Calculated properties

According to PBEsol, a neutral arsenic-on-indium antisite (AsIn) (site 5 of 5) in trigonal In5AlAs6 [P3m1, trigonal] (36-atom cell) has a calculated gap between the highest occupied and lowest unoccupied levels of 0.000 eV.
According to PBEsol, a substitutional gallium impurity at the silicon site (GaSi) in trigonal Sn3Ge8Si [P3m1, trigonal] (1 in 4) has a calculated gap between the highest occupied and lowest unoccupied levels of 0.000 eV.
At the LDA level, tetragonal AgCuZnSnTe4 [I-4, tetragonal] shows a calculated gap between the highest occupied and lowest unoccupied levels of 0.000 eV.
At the HSE06 level, a substitutional platinum impurity at the arsenic site (PtAs) in tetragonal NbAs [I4_1md, tetragonal] (1 in 18) shows a calculated gap between the highest occupied and lowest unoccupied levels of 0.000 eV.
According to GFN1-xTB (tight binding), Al substituting for Ge (site 6 of 8) in SnGe8Si3 [P1] (1 in 16) has a calculated gap between the highest occupied and lowest unoccupied levels of 0.000 eV.
At the LDA level, triclinic InGa5Sb6 [P1, triclinic] shows a calculated gap between the highest occupied and lowest unoccupied levels of 0.048 eV.
At the HSE06 level, a substitutional phosphorus impurity at the oxygen site (PO) (site 1 of 2) in monoclinic Na5PuO6 [C2/m, monoclinic] (1 in 18) shows a calculated gap between the highest occupied and lowest unoccupied levels of 1.712 eV, a net magnetic moment of the simulation cell (spin only) of 4 Bohr magnetons and a maximum atom-resolved spin moment of 1.510 Bohr magnetons.
According to HISS, a substitutional lead impurity at the molybdenum site (PbMo) (site 2 of 2) in monoclinic Zn3Mo2O9 [P2_1/m, monoclinic] (1 in 4) has a calculated gap between the highest occupied and lowest unoccupied levels of 1.137 eV, a net magnetic moment of the simulation cell (spin only) of 2 Bohr magnetons and a maximum atom-resolved spin moment of 0.867 Bohr magnetons.
According to SCAN+rVV10, a substitutional germanium impurity at the antimony site (GeSb) (site 5 of 6) in monoclinic InGaSb2 [Pm, monoclinic] (1 in 12) has a calculated gap between the highest occupied and lowest unoccupied levels of 0.000 eV.
According to LDA, rhombohedral InGa6Sb7 [R3m, rhombohedral] has a calculated gap between the highest occupied and lowest unoccupied levels of 0.000 eV.
At the r2SCAN level, a neutral vacancy on the tin sublattice (VSn) in hexagonal Fe3GaSn2 [P6/mmm, hexagonal] (36-atom cell) shows a calculated gap between the highest occupied and lowest unoccupied levels of 0.000 eV.
At the TM level, In3Al3N4P2 [P1] shows a calculated gap between the highest occupied and lowest unoccupied levels of 0.000 eV.
At the PBEsol level, a neutral Ga-on-In antisite (site 5 of 5) in In5Ga2As7 [P1] (28-atom cell) shows a calculated gap between the highest occupied and lowest unoccupied levels of 0.000 eV.
At the HSE06 level, a neutral titanium-on-palladium antisite (TiPd) in orthorhombic Ti2Pd2InSb [Fdd2, orthorhombic] (24-atom cell) (remark: doubtful: the moment doesn't fit the electron count, so bands are partly filled on this k-mesh) shows a calculated gap between the highest occupied and lowest unoccupied levels of 0.000 eV, a net magnetic moment of the simulation cell (spin only) of 4.75 Bohr magnetons and a maximum atom-resolved spin moment of 1.369 Bohr magnetons.
At the r2SCAN level, a neutral vacancy on the silicon sublattice (VSi) (next to 3 Ge and 1 Si) in trigonal Si2GeSn [P-3m1, trigonal] (32-atom cell) shows a calculated gap between the highest occupied and lowest unoccupied levels of 0.000 eV.
According to HSE06, S substituting for N (next to 4 Al) in Ga4Al3N3P4 [Cm] (1 in 9) has a calculated gap between the highest occupied and lowest unoccupied levels of 0.000 eV.
At the HSE06 level, a neutral N vacancy (site 2 of 4) in Ga5Al3N4P4 [Pm] (32-atom cell) shows a calculated gap between the highest occupied and lowest unoccupied levels of 0.000 eV.
At the r2SCAN level, a neutral As-on-In antisite in InAl5As6 [C2] (48-atom cell) shows a calculated gap between the highest occupied and lowest unoccupied levels of 0.808 eV.
At the PBEsol level, a substitutional selenium impurity at the tellurium site (SeTe) (next to 3 Hf) in a sheet of Hf3TiTe8 (1 in 24) shows a calculated gap between the highest occupied and lowest unoccupied levels of 0.000 eV.
At the HSE06 level, a neutral iron interstitial (Fe_i) in trigonal RbAg2FeV2O8 [P-3, trigonal] (42-atom cell) (remark: not the ground state) shows a calculated gap between the highest occupied and lowest unoccupied levels of 0.465 eV, a net magnetic moment of the simulation cell (spin only) of 17 Bohr magnetons and a maximum atom-resolved spin moment of 4.176 Bohr magnetons.
According to LDA, a substitutional bismuth impurity at the tellurium site (BiTe) in monoclinic Cu2CdSiS2Te2 [C2, monoclinic] (1 in 8) has a calculated gap between the highest occupied and lowest unoccupied levels of 0.000 eV.
According to LDA, a neutral Mn-on-Fe antisite (next to 2 Mn and 6 Si) in MnFeSi [P3m1] (36-atom cell) (remark: not the ground state; doubtful: the moment doesn't fit the electron count, so bands are partly filled on this k-mesh) has a calculated gap between the highest occupied and lowest unoccupied levels of 0.000 eV.
At the HSE06 level, Ce substituting for Sr in SrO2 [Cmcm] (1 in 12) shows a calculated gap between the highest occupied and lowest unoccupied levels of 2.608 eV, a net magnetic moment of the simulation cell (spin only) of 2 Bohr magnetons and a maximum atom-resolved spin moment of 0.608 Bohr magnetons.
According to PBEsol, CdZn3O4 [Pmm2] has a calculated gap between the highest occupied and lowest unoccupied levels of 0.197 eV.
At the SOGGA level, Zn substituting for Ga in AgGa2AsSe2 [I-4m2] (1 in 10) shows a calculated gap between the highest occupied and lowest unoccupied levels of 0.000 eV.
According to BLYP, C substituting for N in La2PtN2 [I4/mmm] (1 in 10) has a calculated gap between the highest occupied and lowest unoccupied levels of 0.000 eV.
At the LDA level, a substitutional tin impurity at the indium site (SnIn) (site 5 of 8) in monoclinic In8PAs7 [Cm, monoclinic] (1 in 16) shows a calculated gap between the highest occupied and lowest unoccupied levels of 0.000 eV.
At the HSE06 level, a neutral vacancy on the germanium sublattice (VGe) (site 4 of 5) in monoclinic Ge5Se2Te3 [Cm, monoclinic] (30-atom cell) shows a calculated gap between the highest occupied and lowest unoccupied levels of 0.000 eV.
According to HSE06, a neutral vacancy on the carbon sublattice (VC) (3-fold site) in rhombohedral K3CuC4N4 [R3c, rhombohedral] (48-atom cell) has a calculated gap between the highest occupied and lowest unoccupied levels of 3.092 eV, a net magnetic moment of the simulation cell (spin only) of 2 Bohr magnetons and a maximum atom-resolved spin moment of 1.243 Bohr magnetons.
According to DSH, neutral interstitial carbon (C_i) in triclinic SiO2 [P1, triclinic] (24-atom cell) has a calculated gap between the highest occupied and lowest unoccupied levels of 7.158 eV.
At the AM05 level, a neutral vacancy on the arsenic sublattice (VAs) (site 2 of 4) in monoclinic In3Al3As4Sb2 [Cm, monoclinic] (36-atom cell) shows a calculated gap between the highest occupied and lowest unoccupied levels of 0.000 eV.
According to PBEsol, a substitutional iron impurity at the molybdenum site (FeMo) (next to 3 S and 3 Se) in orthorhombic WMo3S4Se4 [Imm2, orthorhombic] (1 in 6) has a calculated gap between the highest occupied and lowest unoccupied levels of 0.000 eV.